Calculated properties

At the HSE06 level, the point defect Zr_V in A15 V₃Pt (substituted fraction x = 1/24) shows a ΔE_sub of 0.45 eV.

According to r²SCAN, the point defect Zr_La in Cu1 La1 O3 (Ama2) (substituted fraction x = 1/8) has a ΔE_sub of -0.53 eV.